Computed values

ZnInAlO4 in Cmcm, neutral O vacancy by r2SCAN -> change of the net moment by a vacancy 0.00 μB
cubic YZr3N4 in Pm-3m by PBEsol -> bulk modulus 244 GPa
tetragonal W2Si(110) in I4/mcm, slab: large by the study of adsorption in BEEF-vdW (on RPBE's structures) -> spread of the adsorption energy of H over BEEF-vdW's ensemble 0.07 eV
triclinic OsZn16Sn15Sb16P16 in P1 by HSE06 -> computed band gap 0.82 eV
monoclinic Dy3NTe3 in P21/c by r2SCAN+rVV10 -> volume 28.0 Å³/atom
CuTeSeCl in P21/c by r2SCAN+rVV10 -> volume 25.0 Å³/atom
orthorhombic iron distannide in Fddd by r2SCAN -> shear modulus 37 GPa, Young's modulus 95 GPa
trigonal KGeIO6 in P312 by an optimally tuned hybrid (PBE-based, with a spin-orbit correction) -> computed excess of the least direct gap over the band gap, by the optimally tuned hybrid 0.11 eV
Fe3Si in Fm-3m, (110) surface by RPBE -> adsorption energy of O by RPBE -0.64 eV, adsorption energy of C by RPBE 1.99 eV, adsorption energy of C less that of O by RPBE 2.627 eV
orthorhombic MnV2O5(011) in Cmcm, on: anion by r2SCAN+U -> adsorption energy of H on an anion -0.64 eV
hexagonal CoAl6Sn2 in P-62m by PBEsol -> computed band gap 0.00 eV
orthorhombic calcium magnesium oxide in Pmmn by r2SCAN -> net moment 0.00 μB/atom
Tl2Mg3Cl8 in R-3m by HSE06 -> computed least direct gap 5.12 eV
hexagonal InAlSe3 in P61 by r2SCAN -> energy of formation -0.86 eV/atom
beta-CsBiS2 by HSE06 -> computed least direct gap 2.53 eV; vs expt.: band gap 1.43 eV (β, CsSbS2 type)
orthorhombic Mn5Co3 in Cmmm by r2SCAN+rVV10 -> net moment 1.75 μB/atom